Computed values

* PbRhF6 (space group R-3m), on the lattice of BaRhF6: AM05 calculated VBM–CBM gap 0.00 eV
* monoclinic LaO2 (space group C2/m): r²SCAN calculated VBM–CBM gap 3.89 eV
* monoclinic In2O3 (space group C2/m), external pressure of 8 GPa: r²SCAN CBM effective mass 0.18 m0 [experiment: In2O3 (Ia-3) at ambient pressure: electron mass = 0.3 m_e (crystalline)]
* SnSi5C2 (space group Pmm2), +5.4% shear strain between [010] and [100]: GGA-PBEsol reflectance R at λ = 589 nm 65.09 %, index of refraction at 589 nm 3.357, index of refraction at 193 nm 0.804, k (193 nm) 2.607